Formula; Case; Theory; Remark; Reverse barrier referenced to the products adsorbed separately [eV]; ETS relative to the gas-phase reactant [eV]; ΔETS relative to the clean surface (gas-phase reference for both) [eV]
H2(ads) → 2 H(ads) on Mo(321) with 10.8 preadsorbed O atoms per nm²; slab area 1.11 × 10⁻¹⁴ cm² per cell; rev-vdW-DF2; this method missed its lab check on clean surfaces' barriers; 1.24; -0.33; 0.08